Simulation summary

crystal, space group, system, functional, remark, result
cation-codoped polar orthorhombic ZrO₂ containing Y (6.25% of cation sites) and Ta (6.25% of cation sites), -, "(001) thin film under 0% epitaxial strain, equal biaxial, one Zr₂₈Y₂Ta₂O₆₄ SQS supercell, single-domain, Cartesian 1 along the longest lattice vector of the polar cell, 3 along +P with fluorite as the zero of polarization", r2SCAN+rVV10, not checked against measurements, elastic tensor component C44 86 GPa; elastic tensor component C55 87 GPa; elastic tensor component C66 123 GPa
Al (fcc) Σ67(972)[1̄11] STGB, -, -, RPBE, not checked against measurements, W_sep 1.34 J m-2
a-InGaZnO₄, -, "O atom (bonded to 2 In, 1 Ga and 1 Zn; 2.64 Å from the defect) at an O vacancy holding one H (charge -1; as H on metal; the missing O was bonded to 3 In and 1 Zn; nearest metals Zn at 1.7 Å, In at 2.0 Å, In at 2.3 Å, In at 2.3 Å and Zn at 3.0 Å)", LAK on r2SCAN geometries, "such values missed their lab check; a learned potential made the glass; it may ionize in a larger cell; metals trap two of the electrons, and in HSE06 such forms are almost never as stable as charge +1", ¹⁷O QCC (C_Q) 3.50 MHz
TiN, #225, interstitial helium diffusion, RPBE on rescaled r2SCAN geometries, not checked against measurements, migration energy for three-dimensional diffusion excluding zero-point energy 0.70 eV; 3D diffusion barrier with r2SCAN zero-point correction 0.67 eV
In₂O₃ (amorphous), -, "reaction In-O + HF → In-F + H-O of one molecule with one In-O bond, at one 2.18 Å bond picked as typical, with the attacked In bonded to 6 O, and the leaving O to 4 In at angles of 102°, 104° and 128° to the bond, in the product", r2SCAN+rVV10, a learned potential made the glass; other bonds change too; the molecule falls apart with no barrier, Bader charge on the attacked In atom 1.92 e; AIM charge on the departing oxygen atom -1.30 e; net Bader charge on the reacting molecule's F -0.81 e; transferred-H Bader charge 0.64 e
clean (0001) surface of ruthenium, -, "reaction Ru(chd)(CO)3 → Ru(chd)(CO)2* + CO* (Ru(chd)(CO)3 = tricarbonyl(1,3-cyclohexadiene)ruthenium) at a full inhibitor layer of butanethiol (bound by BuSH → C4H9S* + ½ H2; 5.7 per nm²), supercell area 1.57 nm², p_gas = 10 Pa", transition-state theory on optB88-vdW//r2SCAN+rVV10, "not checked against measurements; a spectator ligand has slipped on or left its metal; from a constrained structure, not a true saddle; the inhibitors move aside, over an unknown barrier; the top may be a constrained point on the way into the layer; with estimated vibrations", "log10 of the site-normalized net reaction rate in s⁻¹ at 150 °C, with competing channels neglected -39.9; log10 of the site-normalized net reaction rate in s⁻¹ at 250 °C, with competing channels neglected -32.7; log10 of the site-normalized net reaction rate in s⁻¹ at 350 °C, with competing channels neglected -27.8"
Ni atom inserted into amorphous SiO₂, -, "in the 0 charge state, mean over the most stable site of each cell", PBEsol on r2SCAN geometries, not checked against measurements; a learned potential made the glass; this method may prefer other sites, dissolution energy relative to bulk Ni 3.37 eV; dissolution energy with respect to a free Ni atom -2.09 eV
"H-transfer step from adsorbed CH₂CCHC(CH₂)OH to the Mo(111) surface, CH₂CCHC(CH₂)OH* → CH₂CCHC(CH₂)O* + H*", -, -, r2SCAN+rVV10//rev-vdW-DF2, the same calculation in rev-vdW-DF2 missed its lab check, "forward barrier Ea,fwd, referenced to the adsorbed reactant 0.17 eV; transition-state energy relative to the gas-phase reactant -4.24 eV"
isolated slab with 5 metal-atom layers built from bulk P42/nmc HfO₂ in the (101) orientation, -, "top and bottom surfaces each with 3 HCl added per 45 Å², Miller indices of the 3.6 × 3.6 × 5.2 Å cell", r2SCAN+rVV10, not checked against measurements; it may have no barrier to the lower form; only metastable, average cation Bader charge in cation layer 1 from the surface (averaged over both surfaces) 2.65 e; average cation Bader charge in cation layer 2 from the surface (averaged over both surfaces) 2.67 e; average cation Bader charge in cation layer 3 from the surface (averaged over both surfaces) 2.67 e
CH₃NCCH₂ on Al-terminated RuAl(100), -, -, detailed balance with unit sticking on r2SCAN+rVV10//rev-vdW-DF2, the same calculation in rev-vdW-DF2 missed its lab check on binding energies, log10 k_des (s⁻¹) at 200 °C -6.9; log10 k_des (s⁻¹) at 300 °C -2.4; log10 k_des (s⁻¹) at 400 °C 0.7
O on N's site in a stack of orthorhombic Hf0.5Zr0.5O2 between TiN(111) electrodes with 5.6 more O per nm², -, "at a depth of 1.1 Å into the electrode from interface 1, bonded to 6 Ti, 6.3×10¹³ cm⁻²", PBEsol, one site in one model; the oxide holds a little charge at the Fermi level; only its sign was checked against measurements, electron injection barrier shift (positive = EWF increase) 0.00 eV
"4H-SiC:As (P63mc, 1.56% of Si sites, [As] = 7.6×10²⁰ cm⁻³)", -, "ordered neutral k-site dopants, 4 C neighbors, undoped-host lattice (r2SCAN), site sym. 3m, w/o SOC", r²SCAN, "not checked against measurements; another form is close in energy, and other methods may prefer it", Fermi level relative to the conduction band minimum of the undoped host at the same electron concentration with a jellium background 0.290 eV
4H-SiC(0001):H (one Si–H bond per topmost Si), -, "Mo(CO)6 adsorbed, supercell area 0.98 nm², p_gas = 10 Pa", transition-state theory on optB88-vdW//r2SCAN+rVV10, not checked against measurements; on the hexagonally stacked one of this polytype's two terraces, "log10 of the equilibrium fractional coverage by the intact molecule at 250 °C, ignoring reactions -9.4"
"Ca and Zr co-doped wurtzite AlN (8.33% and 8.33% of cation sites, respectively)", -, "(0001) epitaxial film, -2% biaxial strain, alloy modeled by one Al₄₀Ca₄Zr₄N₄₈ SQS", r²SCAN, the same calculation in r2SCAN+rVV10 missed its lab check, electromechanical coupling coefficient k_t² 4.5 %
S at the Σ9 (111)/(-1-15)[1-10] asymmetric tilt grain boundary in fcc Cu, -, "substituting for Cu 2.4 Å from the boundary plane, one solute atom per 1.00 nm²", r²SCAN, this method missed its lab check, segregation energy ΔE_seg from a bulk Cu substitutional site (negative if bound) -0.39 eV
rock salt AlN with Zn on 25% of the cation sites and V on 12.5% of the cation sites, -, "stress-free, one quasi-random Al30Zn12V6N48 cell", r2SCAN+rVV10, not checked against measurements, unit-cell dimension a 4.128 angstrom